Computed values

[PBE] AlIn3Ga4O12 in P-3m1 (remark: doubtful: the cell and its end members may not have kept one structure): ΔH_mix relative to InGaO3 (P63/mmc) and AlGaO3 (P63/mmc) = 24.90 meV/atom